N₅Ta₂V in Cmcm, no. 63, (110) surface by DFT-r2SCAN => E_vac − E_VBM 5.78 eV
In4GaTe5 in Cmcm, (001) surface by r2SCAN+rVV10 => E_vac − E_VBM 5.29 eV
O₁₁Ti₅Tl₂ in C2/m, no. 12, (100) surface by r2SCAN+U+rVV10 => E_vac − E_VBM 5.46 eV
Ge₂S₈Sr₉ in P2, no. 3, (20-1) surface by DFT-r2SCAN => E_vac − E_VBM 3.03 eV